Computed values

calcite-type ZnCO₃, ε_biax = -3% in the (112̄0) plane by PET-MAD-S 1.6 (machine-learned potential) -> energy relative to the unstrained structure 12.22 meV per atom, mean in-plane stress (negative in compression) -7.311 GPa
trigonal CsKPbF₆ (P3m1, trigonal), ε_biax = -2% in the (0001) plane by GGA-PBEsol -> energy relative to the unstrained structure 2.032 meV per atom, mean in-plane stress (negative in compression) -0.909 GPa
cubic Na₃AuO (Pm3̄m, cubic), under biaxial strain of +3% in the (001) plane, other dimensions fixed by GGA-PBEsol -> energy relative to the unstrained structure 8.134 meV per atom, mean in-plane stress (negative in compression) 2.164 GPa
Mg2Zn3Se4Te (R3m), -2.4% uniaxial strain along [1-100] by SevenNet-l3i5 (machine-learned potential) -> energy relative to the unstrained structure 2.248 meV per atom, axial stress under uniaxial loading (tensile positive) -1.105 GPa
BeZnTe2 (R3m), -1.2% biaxial strain in the (0001) plane by mBEEF -> energy relative to the unstrained structure 2.508 meV per atom, mean in-plane stress (negative in compression) -1.558 GPa
hexagonal LiVTe₂ (P6₃/mmc, hexagonal), ε_biax = +1% in the (0001) plane by BEEF-vdW -> energy relative to the unstrained structure 1.390 meV per atom, mean in-plane stress (negative in compression) 1.043 GPa
Pb3CdSe4 (C2/m), -2.25% biaxial strain in the (010) plane by DFT-LDA -> energy relative to the unstrained structure 8.884 meV per atom, mean in-plane stress (negative in compression) -2.488 GPa
monoclinic SrBiBS₄ (C2/m, monoclinic), ε_biax = +2.4% in the (100) plane by MACE-MPA-0 (machine-learned potential) -> energy relative to the unstrained structure 4.964 meV per atom, mean in-plane stress (negative in compression) 1.307 GPa
rhombohedral Mg₂Cd₃SSe₄ (R3m, rhombohedral), ε_biax = +1.5% in the (0001) plane by PET-MAD-S 1.6 (machine-learned potential) -> energy relative to the unstrained structure 3.262 meV per atom, mean in-plane stress (negative in compression) 1.284 GPa
hexagonal MnAu₅ (P6̄2m, hexagonal), under +4.5% shear between [0001] and [11̄00] by PET-OMat-S (machine-learned potential) -> energy relative to the unstrained structure 2.572 meV per atom, tangential stress 1.059 GPa
tetragonal In₂SnS (I4̄2d, tetragonal), under biaxial strain of +1.5% in the (001) plane, other dimensions fixed by GGA-PBEsol -> energy relative to the unstrained structure 3.731 meV per atom, mean in-plane stress (negative in compression) 1.265 GPa
SrTiSi2O7 (Cmcm), +0.75% uniaxial strain along [001] by rigid-ion Morse (force field) -> energy relative to the unstrained structure 0.607 meV per atom, axial stress under uniaxial loading (tensile positive) 2.063 GPa